Al1 Cu1 S4 Ti1 (space group Imma) by r²SCAN -> volume-normalized absorption cross section of a small nanosphere in water (400–700 nm) 13 μm²/μm³, volume-normalized absorption cross section of a small nanosphere in water (700–1350 nm) 4.7 μm²/μm³